{"compound": "CsLaTeS", "space_group": "R3m", "method": "r²SCAN+rVV10", "calculated min. direct gap (incl. SOC) [eV]": 2.21}
{"compound": "potassium cerium mercury sulfide (K2CeHgS4)", "space_group": "P2/m, No. 10", "method": "r²SCAN+rVV10", "calculated min. direct gap (incl. SOC) [eV]": 0.56}
{"compound": "F2LiO2Ta", "space_group": "P2_1/c, No. 14", "method": "r2SCAN", "calculated min. direct gap (incl. SOC) [eV]": 4.68}
{"compound": "CsICl4", "space_group": "C2/c", "method": "r²SCAN+rVV10", "calculated min. direct gap (incl. SOC) [eV]": 2.55}